DFT results

Within DFT (r2SCAN), YHf$_{3}$N$_{4}$ (0001) in P6$_{3}$/mmc (remark: on (0001), next to Y) is found to have a r2SCAN activation energy for dissociation of adsorbed H$_{2}$ of 0.02 eV, an energy of dissociatively adsorbed H$_{2}$ with adjacent fragments, using the r²SCAN functional of -2.78 eV and an E$_{TS}$ for H$_{2}$ dissociation in r2SCAN of -0.18 eV.
The (103) surface of T′-La2PdO4 in I4/mmm was studied in DFT (r2SCAN) (remark: on (103), next to Pd), where its r2SCAN activation energy for dissociation of adsorbed H$_{2}$ equals 0.28 eV.